Crystal  Case  Functional  Remark  Result
Cl at the coincidence interface of Cu(111) with O-terminated α-Al2O3(0001)  substituting on the most open Cu site, one solute atom per 0.72 nm², matched at 13:4 surface cells, rotated by 13.9°, Al2O3 strained by -4.2% and -4.2%  r2SCAN  not checked against measurements; an idealized interface, with no sites tried inside the Al2O3; the host has moments that may be an artifact  E_seg vs. substitutional solute in bulk Cu (E_seg < 0: segregation favored) -0.73 eV
Bi at the coincidence boundary between Cu (111) and hexagonal wurtzite AlN (0001) terminated by Al  substituting for Cu 1.3 Å from the interface plane, one solute atom per 0.72 nm², matched at 13:9 surface cells, rotated by 13.9°, AlN strained by -2.2% and -2.2%  r2SCAN  not checked against measurements; an idealized interface, with no sites tried inside the AlN  E_seg vs. substitutional solute in bulk Cu (E_seg < 0: segregation favored) -0.90 eV
Mn solute atom at a CSL interface of Cu(111) and Mo(110)  one solute atom per 1.11 nm², matched at 10:8 surface cells, rotated by 5.3°, Mo strained by 0.3% and -1.7%  r2SCAN  not checked against measurements; an idealized interface, with no sites tried inside the Mo  segregation energy at the most stable site, relative to a substitutional site in bulk Cu (negative = favorable segregation) -0.14 eV
Bi-doped Σ13 (431)[-111] symmetric tilt grain boundary in fcc Cu  one solute atom per 0.98 nm²  RPBE  the same calculation in r2SCAN missed its lab check  segregation energy at the most stable site, relative to a substitutional site in bulk Cu (negative = favorable segregation) -1.27 eV
Au at the Cu(111)/α-quartz SiO2(0001) coincidence interface with O-terminated SiO2  one solute atom per 0.66 nm², matched at 4:1 surface cells, rotated by 0°, SiO2 strained by 2.8% and 2.8%  PBEsol  not checked against measurements; an idealized interface, with no sites tried inside the SiO2  segregation energy at the most stable site, relative to a substitutional site in bulk Cu (negative = favorable segregation) -0.16 eV